Computed values

Crystal; Symmetry; Method; Crystal density [g/cm³]; Cohesive energy (E_coh) [eV per atom]
FeAuI4; I-4; r²SCAN; 5.40; 2.42